Computed values

- orthorhombic CsSmHf2O6 (cesium samarium hafnium oxide) (Pmc21): DFT-r2SCAN clamped-ion dielectric permittivity ε(∞) 4.42, lowest optical phonon frequency at Γ 66 cm-1, maximum phonon frequency ω_max at Γ (with NAC) 801 cm-1, mean wavenumber of the polar vibrational modes 174 cm-1
- rhombohedral SnK2Si2O7 (R-3): DFT-r2SCAN clamped-ion dielectric permittivity ε(∞) 2.78